Simulation summary

formula	functional	result
oxygen on a monolayer of Ir on Rh on Ir(111)	the mean of r2SCAN and BEEF-vdW	O adsorption energy at 1/4 ML -1.67 eV; O adsorption energy from 1/4 to 1/2 ML -1.30 eV; O adsorption energy from 1/2 to 1 ML -0.38 eV; change in work function at 1/4 ML 0.19 eV; upright O vibration at 1/4 ML 490 cm⁻¹; energy of swapping the top two layers under oxygen -0.17 eV/atom
a Σ7(123) grain boundary in W with H in hole 2	HSE06 (VASP, on a learned potential's structure, coarse mesh)	segregation energy per defect -0.92 eV; boundary energy 2.01 J/m²
Sb for Si in plane 3 (site 1, with 4 Si as neighbours) at a contact of amorphous Ti0.50Si0.50 on Si, sample 17	DFT-r2SCAN	volume added by the dopant 9.23 Å³; energy left once the dopant is taken out 0.00083 eV; volume change left once the dopant is taken out, in size 0.11 Å³
Σ = 17 (530) CSL boundary in molybdenum whose large-volume site is occupied by a substitutional carbon impurity	DFT-r2SCAN	segregation energy per defect -2.18 eV; boundary energy 0.86 J/m²; excess volume 0.375 Å; specific resistance 0.823 fΩ m²